DFT results

| compound | symmetry | method | real dielectric function ε$_1$(633 nm) | imaginary permittivity ε″ at 633 nm |
|---|---|---|---|---|
| Ca$_2$MgNi$_2$ | C2/c | DFT-r2SCAN | -7.1 | 15 |
| Rh2MoIn | P4/mmm | DFT-r2SCAN | -2.2 | 30 |
| PdIn2 | Fm-3m | DFT-r2SCAN | -10 | 8.2 |
| Sc$_2$Pt$_5$Zn | Pbam | DFT-r2SCAN | 14 | 44 |
| Mg$_4$RhPd$_2$ | Cmmm | DFT-r2SCAN | -11 | 13 |
| Mg3Zn2Ga9 | Immm | DFT-r2SCAN | -23 | 41 |
| Ni7Sb3 | C2/m | DFT-r2SCAN | -5.5 | 18 |
| CaZnAl | Pnma | DFT-r2SCAN | -3.8 | 28 |
| VCr$_2$Fe | F$\bar{4}$3m | DFT-r2SCAN | 5.2 | 25 |
| FeNi2Al4 | R-3m | DFT-r2SCAN | -3.8 | 20 |
| CaTiIr$_2$Ge | I$\bar{4}$m2 | DFT-r2SCAN | 11 | 13 |
| La$_3$Pt$_4$ | R$\bar{3}$ | DFT-r2SCAN | 3.3 | 22 |
| Ba$_4$Pd$_3$Ag | Pmm2 | DFT-r2SCAN | 2.4 | 12 |
| Ca$_2$Pt$_7$InP$_3$ | I$\bar{4}$m2 | DFT-r2SCAN | -1.8 | 21 |
| Ba$_3$Cu$_2$ | P4/mbm | DFT-r2SCAN | -5.0 | 11 |
| Ag$_2$ZnAl | P4/mmm | DFT-r2SCAN | -9.2 | 26 |
| HoNi4P2 | P4_2/mnm, No. 136 | DFT-r2SCAN | -3.3 | 14 |
| LaZrTiIr2 | I-4m2 | DFT-r2SCAN | -3.2 | 20 |
| YRh$_2$Ga$_3$ | P6/mmm | DFT-r2SCAN | -1.1 | 8.5 |
| TiB | Pnma | DFT-r2SCAN | 7.0 | 18 |
| PaCr2B6 | Immm | DFT-r2SCAN | -0.48 | 24 |
| SnTe$_3$ | Cmcm | r2SCAN+rVV10 | -12 | 23 |
| Sr$_3$Pd$_4$Bi$_4$ | Immm | r2SCAN+rVV10 | -2.1 | 9.2 |
| Nb$_6$PtC$_4$ | Cmcm | DFT-r2SCAN | 0.93 | 20 |